First-principles data

| crystal | space group | case | functional | calculated band gap [eV] |
|---|---|---|---|---|
| HfTiCN | P4/mmm | on the lattice of HfZrCN | WC | 0.00 |
| Ge4SSe2Te | Pm | - | GW (G0W0 from PBE) | 0.99 |